Calculated properties

Q: What does B2GP-PLYP-D3(BJ)//ωB97X-D3(BJ) give for the In(CF3)2⁺ + CF3 + 2e⁻ channel in electron ionization of gas-phase In(CF3)3 (remark: not checked against measurements)?
A: The Eth (thermochemical, 0 K) is 10.00 eV.

Q: What does B2GP-PLYP-D3(BJ)//ωB97X-D3(BJ) give for the gas-phase ion-pair formation e⁻ + CF3CF=CHF → CHFCFCF2⁺ + F⁻ + e⁻ (parent molecule: (Z)-1,2,3,3,3-pentafluoropropene) (remark: not checked against measurements)?
A: The Eth (thermochemical, 0 K) is 9.50 eV.

Task: estimate the B2GP-PLYP-D3(BJ)//ωB97X-D3(BJ) result for the gas-phase dissociative electron attachment e⁻ + Rh(C5Me5)(cod) → Rh(cod)⁻ + C5Me5 (cod: 1,5-cyclooctadiene) (remark: not checked against measurements; a ground state's spin is unsure).
Answer: Eth (thermochemical, 0 K) 4.16 eV

Task: estimate the r2SCAN-D4//ωB97X-D3(BJ) result for the gas-phase dissociative electron attachment e⁻ + Mo(O)Et → MoO⁻ + C2H5 (remark: not checked against measurements; a ground state's spin is unsure).
Answer: Eth (thermochemical, 0 K) 1.68 eV

Q: What does r2SCAN-D4//ωB97X-D3(BJ) give for the gas-phase dissociative ionization e⁻ + Al(iPr) → Al⁺ + iPr + 2 e⁻ (remark: not checked against measurements)?
A: The Eth (thermochemical, 0 K) is 8.42 eV.

Q: What does PBE0-D3(BJ)//ωB97X-D3(BJ) give for the ionizing collision of an electron with a free LaCl3 molecule producing LaCl2 + Cl⁺ + 2e (remark: not checked against measurements)?
A: The Eth (thermochemical, 0 K) is 18.20 eV.

Task: estimate the PBE0-D3(BJ)//ωB97X-D3(BJ) result for the gas-phase ionizing electron–SO2H2 collision yielding H + HSO2⁺ + 2e with the ion in a rearranged structure (remark: not checked against measurements).
Answer: Eth (thermochemical, 0 K) 10.94 eV

Task: estimate the r2SCAN-D4//ωB97X-D3(BJ) result for the gas-phase dissociative electron attachment e⁻ + WCl5(NEtMe) → WCl4(NEtMe) + Cl⁻ (remark: not checked against measurements).
Answer: Eth (thermochemical, 0 K) -1.00 eV

Task: estimate the ωB97M-V//ωB97X-D3(BJ) result for the ionizing collision of an electron with a free NbH5 molecule producing NbH4 + H⁺ + 2e (remark: not checked against measurements).
Answer: Eth (thermochemical, 0 K) 15.77 eV

Q: What does PBE0-D3(BJ)//ωB97X-D3(BJ) give for the gas-phase dissociative ionization e⁻ + ZrMeF2 → ZrMeF + F⁺ + 2 e⁻ (remark: not checked against measurements; a ground state's spin is unsure)?
A: The Eth (thermochemical, 0 K) is 24.22 eV.

Task: estimate the r2SCAN-D4//ωB97X-D3(BJ) result for the ionizing collision of an electron with a free CH2ClBr molecule producing CH2Br + Cl⁺ + 2e.
Answer: Eth (thermochemical, 0 K) 16.25 eV

Q: What does ωB97M-V//ωB97X-D3(BJ) give for the reaction AlH3(PH3)(g) + e⁻ → AlH2(PH3)⁻(g) + H(g) (remark: not checked against measurements)?
A: The Eth (thermochemical, 0 K) is 2.77 eV.